At the LDA level, a Ta_Nb center in N₂NbV (P-6m2) (25% Ta-doped) shows an average DOS within approximately ±0.4 eV of the Fermi level of 0.208 states/eV per atom.
According to PW91, an Ag_Cu center in L10 AuCu (P4/mmm) (site fraction 1/16) has an average DOS within approximately ±0.4 eV of the Fermi level of 0.276 states/eV per atom.
According to LDA, NbMoS4 (P-3m1) (remark: doubtful) has an average DOS within approximately ±0.4 eV of the Fermi level of 0.353 states/eV per atom.
According to WC, a Fe_Co center (site 2 of 2) in dhcp cobalt metal (25% Fe-doped) has an average DOS within approximately ±0.4 eV of the Fermi level of 1.115 states/eV per atom, a spin polarisation near the Fermi level of -40.47 %, a M_tot per cell of 7.177 Bohr magnetons and a maximum spin magnetic moment on a single atom of 2.385 Bohr magnetons.
At the PW91 level, a S_P center (next to 2 Nb and 4 Ta) in ordered Ta₀.₅Nb₀.₅P (Pmm2) (25% S-doped) (remark: doubtful: the average over energy may be far from the value at the Fermi level itself, and can even change the other way) shows an average DOS within approximately ±0.4 eV of the Fermi level of 0.307 states/eV per atom.
According to PBEsol, a Ta_Sr center in C15 Pt₂Sr (site fraction 1/8) has an average DOS within approximately ±0.4 eV of the Fermi level of 0.597 states/eV per atom.
At the LDA level, an In_Si center in ε-FeSi-type nickel monosilicide (12.5% In-doped) shows an average DOS within approximately ±0.4 eV of the Fermi level of 0.377 states/eV per atom.
According to LDA, C15b Cu₄MgSn has an average DOS within approximately ±0.4 eV of the Fermi level of 0.193 states/eV per atom.